Calculated properties

[harmonic transition-state theory on r²SCAN+rVV10//rev-vdW-DF2] reaction Ru(dmbd)* → Ru(CH3C(CH2)C(CH2)CH2)* + H* on Ru(10-15), dmbd: 2,3-dimethylbutadiene (remark: the same calculation in rev-vdW-DF2 missed its lab check on barriers; the barrier may be too low, as DFT didn't follow the whole path): log10 of the forward rate constant in s⁻¹ (200 °C) = 9.7, log10 of the forward rate constant in s⁻¹ (300 °C) = 10.3, log10 of the forward rate constant in s⁻¹ (400 °C) = 10.7, log10 of the backward rate constant in s⁻¹ (300 °C, per site at unit coverages) = 4.1
[harmonic transition-state theory on rev-vdW-DF2] dissociation of adsorbed SiH2Cl into adsorbed SiH2 and an adsorbed Cl atom on Si-terminated MnP-type RhSi(011) (axes b < a < c) (remark: this method missed its lab check on barriers): log10 of the forward rate constant in s⁻¹ (200 °C) = 11.8, log10 of the forward rate constant in s⁻¹ (300 °C) = 12.0, log10 of the forward rate constant in s⁻¹ (400 °C) = 12.1, log10 of the backward rate constant in s⁻¹ (300 °C, per site at unit coverages) = 10.1
[harmonic transition-state theory on RPBE//rev-vdW-DF2] the reaction MoF6* + AlH2* → MoF5* + AlH2F* on Mo(110) (remark: an adsorbed state has a lower form, perhaps behind a barrier; a lower path, on which other bonds change too, may exist; only an estimate, as no saddle converged): log10 of the forward rate constant in s⁻¹ (200 °C, per site at unit coverages) = 11.5, log10 of the forward rate constant in s⁻¹ (300 °C, per site at unit coverages) = 11.6, log10 of the forward rate constant in s⁻¹ (400 °C, per site at unit coverages) = 11.6
[harmonic transition-state theory on rev-vdW-DF2] ligand detachment step Ir(CH3C(O)CC(CH3)O)(CH3COCHCOCH3)* → Ir(CH3COCHCOCH3)* + CH3C(O)CC(CH3)O* on Ir(211), acac: acetylacetonate (remark: this method missed its lab check on barriers): log10 of the forward rate constant in s⁻¹ (200 °C) = 3.1, log10 of the forward rate constant in s⁻¹ (300 °C) = 4.6, log10 of the forward rate constant in s⁻¹ (400 °C) = 5.7, log10 of the backward rate constant in s⁻¹ (300 °C, per site at unit coverages) = 3.1
[harmonic transition-state theory on r²SCAN+rVV10//rev-vdW-DF2] cleavage of hydrogen from surface-bound AlH2I, with AlHI and H both staying adsorbed, on Al3Ta(110) terminated by aluminum (remark: the same calculation in rev-vdW-DF2 missed its lab check on barriers): log10 of the forward rate constant in s⁻¹ (200 °C) = 5.6, log10 of the forward rate constant in s⁻¹ (300 °C) = 7.0, log10 of the forward rate constant in s⁻¹ (400 °C) = 8.1, log10 of the reaction probability per collision from the gas (300 °C) = 0.0
[harmonic transition-state theory on RPBE//rev-vdW-DF2] COOH* dissociation to CO* + OH* on CoSi2(111)-Si: log10 of the forward rate constant in s⁻¹ (200 °C) = 6.2, log10 of the forward rate constant in s⁻¹ (300 °C) = 7.5, log10 of the forward rate constant in s⁻¹ (400 °C) = 8.4, log10 of the backward rate constant in s⁻¹ (300 °C, per site at unit coverages) = -2.8
[harmonic transition-state theory on RPBE//rev-vdW-DF2] surface reaction Rh(CH2CHCH2)_ads → Rh(CH2CHCH)_ads + H_ads on single-crystal Rh(111): log10 of the forward rate constant in s⁻¹ (200 °C) = 2.2, log10 of the forward rate constant in s⁻¹ (300 °C) = 3.9, log10 of the forward rate constant in s⁻¹ (400 °C) = 5.1, log10 of the backward rate constant in s⁻¹ (300 °C, per site at unit coverages) = 6.5
[harmonic transition-state theory on optB88-vdW//rev-vdW-DF2] surface reaction cyclo[CH(O)CH2CH2CHCHCH](ads) → chd(ads) + O(ads) on W(110), chd: 1,3-cyclohexadiene (remark: the same calculation in rev-vdW-DF2 missed its lab check on barriers): log10 of the forward rate constant in s⁻¹ (200 °C) = 10.8, log10 of the forward rate constant in s⁻¹ (300 °C) = 11.2, log10 of the forward rate constant in s⁻¹ (400 °C) = 11.6, log10 of the backward rate constant in s⁻¹ (300 °C, per site at unit coverages) = -1.7